First-principles data

MACE-MPA-0 (machine-learned potential) gives La8Sb3As2S3 (C2/m, no. 12) a bulk modulus of 62 GPa.

SevenNet-0 (machine-learned potential) predicts that Ba4MnCuSi6 (Fmm2, no. 42) (remark: not the ground state) has a bulk modulus of 45 GPa.

DFT (PBEsol) predicts that SrNi4In2 (I4/mcm, no. 140) has a bulk modulus of 87 GPa.

MACE-MPA-0 (machine-learned potential) gives Fe2SN3 (Pm, no. 6) (remark: doubtful: it relaxed to a cell whose proportions differ from the given one's by over 8%) a bulk modulus of 91 GPa.

PET-OMat-S (machine-learned potential) gives Pt3Cu4 (R3m) a bulk modulus of 182 GPa.

EAM (force field) gives Fe8Pt4NiPd (Amm2) (remark: doubtful: it relaxed to a cell whose proportions differ from the given one's by over 8%) a bulk modulus of 188 GPa.

hybrid DFT (HSE06) predicts that SrZrSb2O8 (Cmmm, no. 65) has a bulk modulus of 172 GPa.

hybrid DFT (HSE06) gives ScCu2Al3 (P6/mmm, no. 191) a bulk modulus of 105 GPa.